We ran r2SCAN+rVV10 on amorphous Al66La22Y12 oxide (remark: a learned potential made the glass; this method failed its lab check; its conductivities tend to be low) and found that its Allen-Feldman thermal conductivity (600 K) is 1.08 W/(m K).

When amorphous Ge₄₅Se₅Te₅₀ is calculated with r2SCAN+rVV10 (remark: a learned potential made the glass; this method failed its lab check; its conductivities tend to be low), the Allen-Feldman thermal conductivity (600 K) is 0.176 W/(m K).

When amorphous Si₀.₆₆Ca₀.₂₁Y₀.₁₃OxNy (N/(N+O) = 0.29) is calculated with r2SCAN+rVV10 (remark: a learned potential made the glass; this method failed its lab check; its conductivities tend to be low), the Allen-Feldman thermal conductivity (100 K) is 0.435 W/(m K), the Allen-Feldman thermal conductivity (150 K) is 0.608 W/(m K), the Allen-Feldman thermal conductivity (200 K) is 0.728 W/(m K), the Allen-Feldman thermal conductivity (250 K) is 0.814 W/(m K), the Allen-Feldman thermal conductivity (400 K) is 0.962 W/(m K) and the Allen-Feldman thermal conductivity (500 K) is 1.01 W/(m K).

We ran r2SCAN+rVV10 on amorphous Si₀.₆₄Mg₀.₂₇Ca₀.₀₉OxNy (N/(N+O) = 0.23) (remark: a learned potential made the glass; this method failed its lab check; its conductivities tend to be low) and found that its Allen-Feldman thermal conductivity (600 K) is 1.25 W/(m K).

When amorphous Ge₄₈Sb₁₄Te₃₈ is calculated with r2SCAN+rVV10 (remark: a learned potential made the glass; this method failed its lab check; its conductivities tend to be low), the Allen-Feldman thermal conductivity (600 K) is 0.170 W/(m K).

We ran r2SCAN+rVV10 on amorphous Ge24Sb8S50Te18 (remark: a learned potential made the glass; this method failed its lab check; its conductivities tend to be low) and found that its Allen-Feldman thermal conductivity (100 K) is 0.142 W/(m K), its Allen-Feldman thermal conductivity (150 K) is 0.155 W/(m K), its Allen-Feldman thermal conductivity (200 K) is 0.162 W/(m K), its Allen-Feldman thermal conductivity (250 K) is 0.165 W/(m K), its Allen-Feldman thermal conductivity (400 K) is 0.170 W/(m K) and its Allen-Feldman thermal conductivity (500 K) is 0.172 W/(m K).

We ran r2SCAN+rVV10 on amorphous Ge22Sn12Te66 (remark: a learned potential made the glass; this method failed its lab check; its conductivities tend to be low) and found that its Allen-Feldman thermal conductivity (100 K) is 0.141 W/(m K), its Allen-Feldman thermal conductivity (150 K) is 0.146 W/(m K), its Allen-Feldman thermal conductivity (200 K) is 0.148 W/(m K), its Allen-Feldman thermal conductivity (250 K) is 0.149 W/(m K), its Allen-Feldman thermal conductivity (400 K) is 0.150 W/(m K) and its Allen-Feldman thermal conductivity (500 K) is 0.150 W/(m K).

We ran r2SCAN+rVV10 on amorphous In₀.₇Ge₀.₂₄Zr₀.₀₆O₁.₆₅ (remark: a learned potential made the glass; this method failed its lab check; its conductivities tend to be low) and found that its Allen-Feldman thermal conductivity (100 K) is 0.429 W/(m K), its Allen-Feldman thermal conductivity (150 K) is 0.555 W/(m K), its Allen-Feldman thermal conductivity (200 K) is 0.640 W/(m K), its Allen-Feldman thermal conductivity (250 K) is 0.697 W/(m K), its Allen-Feldman thermal conductivity (400 K) is 0.785 W/(m K) and its Allen-Feldman thermal conductivity (500 K) is 0.811 W/(m K).